Calculated properties

When the (11-20) surface of delafossite LaCuO2 in R-3m (7.7 Å film) is calculated with DFT-PBE, the surface energy is 0.67 J/m².

We ran DFT-PBEsol on a (100)-oriented TaNbN surface in P4/nmm, no. 129 (4.7 Å film) and found that its surface energy is 2.74 J/m².

We ran DFT-r2SCAN on a (100)-oriented WTaO₄ surface in P-42₁m, no. 113 (7.5 Å film) (remark: doubtful: it includes the strain energy of another functional's geometry) and found that its surface energy is 1.41 J/m².

When a (001)-oriented CoNiAl₂ surface in Cmcm, no. 63 (4.1 Å film) is calculated with MACE-MPA-0 (machine-learned potential), the surface energy is 1.87 J/m².